Computed values

- AgAu2Mg4 (R-3m, No. 166): r²SCAN (remark: metallic, and in good metals electrons carry most of the heat) Pugh's ductility index (B/G) 2.07, vl 3.99 km s⁻¹, transverse sound velocity 2.16 km s⁻¹, Debye-averaged speed of sound 2.41 km s⁻¹, TD 268 K, minimum lattice thermal conductivity 0.64 W/(m·K)
- Cr3GeRh4 (I4/mmm, No. 139): r²SCAN N(EF) 0.72 per eV per atom